Simulation summary

Within LAK with a full core hole on r2SCAN geometries, an O atom (neighbours Ga at 1.81 Å (which has 4 O), Zn at 2.01 Å (4 O), In at 2.13 Å (5 O); 2.88 Å from the defect) at an O vacancy (charge 0; the missing O was bonded to 1 In and 2 Ga; nearest metals Ga at 1.5 Å, Ga at 1.7 Å, In at 2.4 Å, In at 3.2 Å and Ga at 3.6 Å) in InGaZnO4 (amorphous, quench rate = 3 K/ps) (spectral broadening 1 eV, measured ZnO peak used as the energy calibration standard) (remark: such values missed their lab check; a learned potential made the glass) is found to have an onset of the O K-edge absorption (where the cross-section reaches 0.25 Mb) of 531.86 eV, a centroid of the O K-edge absorption (over 528 to 548 eV) of 538.49 eV, a peak energy of the O K-edge absorption (1st of 3 peaks) of 534.1 eV, a peak energy of the O K-edge absorption (2nd of 3 peaks) of 537.9 eV and a peak energy of the O K-edge absorption (3rd of 3 peaks) of 546.1 eV.